First-principles data

With PBE0-D4//rev-vdW-DF2, we obtain for bulk solid Ga(C7H13N)(N3)H2 (C7H13N structure in SMILES: C1CN2CCC1CC2) (molecular crystal, space group P21/c, 8 formula units per primitive cell, an ordered model of a disordered crystal) (remark: the same calculation in rev-vdW-DF2 missed its lab check on differences between like compounds) a static-lattice sublimation energy of 106.0 kJ/mol, a ΔH_subl at 298 K (est., static energy less 2RT) of 101.1 kJ/mol and a D4 contribution to ΔE_sub (static) of 87.4 kJ/mol.
With rev-vdW-DF2//r²SCAN+rVV10, we obtain for the reaction 1/2 F2(g) → F(surface) on F adsorbed on clean Al(100), coverage 12.6 nm⁻² (1.27 nm² cell) (remark: r2SCAN+rVV10 missed its lab check; a rebuilt layer, which a real surface needn't reach) an average reaction energy from zero to this coverage of -4.62 eV and a mean ΔE_rxn from 9.4 nm⁻² up to this coverage of -4.88 eV.
Calculations on Cl on O's site in amorphous Ga-Zn oxide (Ga:Zn = 1:5) (at an O site originally bonded to Ga at 1.82 Å, Zn at 1.94 Å, Zn at 2.07 Å, Zn at 2.11 Å) with HISS (remark: a learned potential made the glass; not checked against measurements; one site in one model; the ion has left its site, so it's more like an interstitial near a neutral vacancy) yield a charge-state transition level (-1/+1) under the CBM of 0.25 eV.
With rev-vdW-DF2, we obtain for CH3C(O)CHC(CH2)O(ads) → CH3C(O)CHCCH2(ads) + O(ads) on Si-terminated PtSi(011) (axes b < a < c) a dTS(C-O), breaking bond of 2.31 Å, a modulus of the imaginary harmonic frequency of the transition structure on a rigid slab of 200 cm-1, a net charge on the adsorbate at the saddle point (Bader partitioning) of -2.44 e and a ΔZPE‡ (forward) of -0.07 eV.
With DFT (r2SCAN), we obtain for a Ga atom (neighbours O at 1.81, 1.87 and 1.89 Å; nearest metal In at 2.93 Å; 2.34 Å from the defect) with the most spin in its sphere at an O vacancy holding one H (charge 0; as H on metal; the missing O was bonded to 1 In, 1 Ga and 2 Zn; nearest metals Zn at 1.7 Å, In at 2.1 Å, Ga at 2.3 Å, Zn at 2.4 Å and In at 3.4 Å) in amorphous InGaZnO4 generated with a cooling rate of 270 K/ps (remark: not checked against measurements; a learned potential made the glass; it may ionize in a larger cell; this method's Ga and In couplings were 30 to 70% too small in two measured radicals; the isotropic part lacks core polarization; this form is never the stable one in HSE06) an isotropic component of the ⁶⁹Ga hyperfine coupling tensor of 1471 MHz, a gallium-69 principal hyperfine value of least magnitude of 1415 MHz, an intermediate-magnitude ⁶⁹Ga A-tensor principal component of 1420 MHz and a principal value of A(⁶⁹Ga) with the largest magnitude of 1580 MHz.
With LAK ΔSCF on r²SCAN geometries, we obtain for an O atom (bonded to 3 Al at 1.74 to 1.92 Å; 3.1 Å from the defect's centre; 3.5 Å into the amorphous Al2O3 from the electrode's outer plane) at interstitial N (1.3 Å outside the electrode's outer plane) in a stack of Mo(110)/a-Al2O3/Mo(110) MIM structure with 6.2 added oxygen atoms per nm² (remark: atoms' shifts narrowly missed their lab check; one small model of the interface; the stack has a lower, rebuilt form; includes a wider rearrangement of the stack; the oxide's binding energies are probably too high) a Fermi-level-referenced O 1s binding energy (calibrated with one measured line) of 531.57 eV.
Calculations on interstitial O in amorphous In-Zn oxide (In:Zn = 1:3) (charge -2, as an oxide ion, with O bonded to Zn at 1.89 Å, In at 2.11 Å, In at 2.13 Å, Zn at 2.14 Å) with DFT (r2SCAN) (remark: a learned potential made the glass) yield a highest harmonic vibrational frequency of the defect atoms (host fixed) of 552 cm-1 and a Bader effective charge of that O of -1.29 e.
Calculations on a freestanding 2.37-nm-thick (100)-oriented thin film of Mo [No. 229] (15 atomic layers) with DFT (r2SCAN) yield an optimized spacing between layers 1 and 2, counted from the top surface of 1.374 Å, an optimized spacing between layers 2 and 3, counted from the top surface of 1.639 Å and an optimized spacing between layers 3 and 4, counted from the top surface of 1.538 Å.
Calculations on the gas-phase ion-pair formation e⁻ + GeMe(OMe) → Ge(OMe)⁺ + CH3⁻ + e⁻ with B2GP-PLYP-D3(BJ)//ωB97X-D3(BJ) (remark: not checked against measurements) yield a thermochemical threshold at 0 K of 9.20 eV.
Calculations on a 5-layer stack of MoS2 in AbA BaB CbC BcB CbC stacking (sites lettered from the bottom, anions in capitals) with r²SCAN+rVV10 (remark: not checked against measurements) yield a Γ-point valence band edge referenced to the upper vacuum level of -5.502 eV, a layer 1 contribution to the VBM (layers counted from the bottom) of 10 %, a layer 2 contribution to the VBM (layers counted from the bottom) of 38 %, a layer 3 contribution to the VBM (layers counted from the bottom) of 35 %, a layer 4 contribution to the VBM (layers counted from the bottom) of 15 % and a layer 5 contribution to the VBM (layers counted from the bottom) of 2 %.
Calculations on a metal-ferroelectric-metal stack of (001)-oriented P4mm PbTiO3 and Pt(001) electrodes at zero bias (17 cation planes thick, ending in PbO, at -2% biaxial strain, fcc Pt strained to fit the film, abrupt single-domain model, planes counted from the interface that the polarization points away from) with r²SCAN+rVV10 (remark: not checked against measurements) yield a N(EF) in cation plane 13 of 6.8e-05 per eV per cation, a N(EF) in cation plane 14 of 0.00030 per eV per cation, a N(EF) in cation plane 15 of 0.0017 per eV per cation, a N(EF) in cation plane 16 of 0.0085 per eV per cation and a N(EF) in cation plane 17 of 0.063 per eV per cation.
Calculations on SiGe (F-43m) with Tl on 6.25% of the Ge sites (1.5×10²¹ cm⁻³) (ordered alloy, periodic array of neutral dopants, at the undoped r2SCAN lattice, no spin-orbit coupling) with DFT (r2SCAN) (remark: the same calculation in HSE06 missed its lab check) yield an optical mass m_opt of the pristine host in the rigid-band approximation (RBA) at equivalent hole doping of 0.347 mₑ and an unscreened plasma energy of the undoped host in the rigid-band approximation at the same hole concentration of 2.41 eV.
Calculations on the recoil ejection of Si(NH2) from the surface of β-Si3N4(10-10) with surface densities of 4.5 nm⁻² for NH2 and 4.5 nm⁻² for NH (kick along the outward normal to the group Si(NH2) as a whole, which has 3 Si-N bonds to the surface and whose Si lies 2.23 Å below the highest atom, 1.32 nm² cell at 0 K) with PBEsol on r²SCAN geometries (remark: not checked against measurements) yield a frozen-geometry removal energy E_rem of neutral Si(NH2) of 12.90 eV.
Calculations on an isolated neutral Mn–Hg atom pair (lowest electronic state found) with scalar-relativistic r²SCAN yield a highest occupied one-electron energy level at an internuclear separation of 0.7 Å of -4.05 eV, a highest occupied one-electron energy level at an internuclear separation of 0.8 Å of -3.96 eV, a highest occupied one-electron energy level at an internuclear separation of 0.9 Å of -4.03 eV, a highest occupied one-electron energy level at an internuclear separation of 1 Å of -4.25 eV, a highest occupied one-electron energy level at an internuclear separation of 1.1 Å of -4.62 eV and a highest occupied one-electron energy level at an internuclear separation of 1.2 Å of -4.60 eV.
With HSE06-D3(BJ)//r²SCAN+rVV10, we obtain for the etch step (*Ge)GeF3 + HF(g) + NH3(g) → *GeH + GeF4(g) + NH3(g) (HF breaking the last Ge-Ge back bond, with NH3 as the proton's relay; once the site has reacted with 2 HF) on Ge(110) covered by 1 ML H (one per top Ge atom) (1.36 nm² cell) (remark: r2SCAN+rVV10 missed its lab check on barriers; a higher saddle may lie on the way; a lower path may exist; the saddle covers only a later part of the step; the saddle covers only part of the step) a reverse barrier from the adsorbed products of 0.53 eV.
With hybrid DFT (HSE06), we obtain for the V_{N}–As_{N} pair in GaN (charge 0, spin 1/2, about Cs symmetry, nucleus: Ga with 2 N at 1.96 to 1.97 Å, 1 As at 2.31 Å and 1 Ga at 2.61 Å, 3.15 Å from the atom with the most spin) (remark: the isotropic part lacks core polarization) a ⁶⁹Ga isotropic hyperfine coupling of 1053 MHz and a b(⁶⁹Ga) (axial hf term, A∥ = a + 2b) of 33.6 MHz.
With RPBE//rev-vdW-DF2, we obtain for the reaction SiHI2* → SiI2* + H* on Ni-terminated δ-Ni2Si(100) (axes b < a < c) a reaction barrier measured from the adsorbed reactant of 0.29 eV.
With RPBE//rev-vdW-DF2, we obtain for the reaction CH3CCHC(CH3)O* → CH3CCHCCH3* + O* on Al/Ni-terminated NiAl(110) (remark: not checked against measurements) a reaction energy at infinite separation of the adsorbed species of -0.24 eV.
With r²SCAN+rVV10, we obtain for the reaction O-H* + Ru(EtCp)2 → O-Ru(EtCp)* + EtCpH (Ru(EtCp)2 = bis(ethylcyclopentadienyl)ruthenium) on TiN(111), with a full layer of O in the places of the next N, and H on one O in three (0.93 nm² cell) (remark: this method missed its lab check on barriers; a higher saddle may lie on the way; crowded by its periodic images; the path was followed in a higher electronic state; the saddle covers only part of the step) an Ea from the adsorbed state of 2.23 eV and a ΔE‡ relative to the separated reactants of 0.93 eV.
Calculations on the band of the Al-N stretch of NH bonded to Al and Hf (mixed with the Hf-N stretch of NH bonded to Al and Hf; wag of NH2 bonded to Al and Hf; one mode per cell) at the reacting site after the step N-H* + HfCl4 → N-HfCl3* + HCl on NH2/H-terminated AlN(10-10) (one NH2 on each surface Al, one H on each surface N) (0.9 nm² cell) with HSE06-D3(BJ) (remark: the product may have lower forms) yield an avg. bond length (stretching bonds) of 1.822 Å.
With HSE06 on r²SCAN+rVV10 geometries, we obtain for a freestanding (001)-oriented ZrO2 thin film 6 cation layers thick, cut from the ferroelectric orthorhombic Pca2_1 phase (polar axis c, with 1 × (NH2⁻ added on the positive face and H⁺ added on the negative face) per 27 Å² cell) (remark: not checked against measurements) a surface energy γ (mean of both faces, relative to the crystal and free NH3 at 0 K) of 1.33 J m⁻², an energy with respect to the bulk monoclinic (P21/c) phase and isolated NH3 at 0 K of 432.2 meV per cation and an energy of the parent bulk crystal relative to the bulk monoclinic (P21/c) phase of 62.7 meV per cation.
With r²SCAN+rVV10, we obtain for a free-standing (001) film of 6 cation layers cut from tetragonal (P42/nmc) Hf0.5Zr0.5O2 (indexed on a 3.6 × 3.6 × 5.2 Å cell, Hf and Zr in alternate planes, with 1 × (O replaced by 2 F) on each face per 26 Å² cell) (remark: not checked against measurements; the film left that phase as it relaxed, and what it became depends on the search) a bulk-referenced out-of-plane strain between cation planes 1 and 2 (labeled from the surface, two-face average) of 2.9 %, a bulk-referenced out-of-plane strain between cation planes 2 and 3 (labeled from the surface, two-face average) of 3.3 % and a bulk-referenced out-of-plane strain between cation planes 3 and 4 (labeled from the surface, two-face average) of 2.8 %.
With r²SCAN+rVV10, we obtain for tetragonal (P42/nmc) HfO2 (clamped to the polar phase's (101) plane at +2% biaxial strain, in its own lowest orientation) (remark: this method missed its lab check; the tetragonal cell is distorted, and is tetragonal only on average) a ΔE relative to the polar Pca2_1 film of 57.4 meV per formula unit.
Calculations on one impact of a neutral 25 eV Ar atom on rearranged form of amorphous SiO2 with F (incident along the normal, on a line that passes 0.56 Å from F 1.4 Å below the top and 0.92 Å from Si 2.3 Å below the top, slab at 0 K, at the moment of the greatest force on the projectile) with DFT (r2SCAN) (remark: not checked against measurements; one trajectory, not a mean; a learned potential made the glass) yield a potential energy V (zero for the slab at rest with the projectile far away) of 8.56 eV.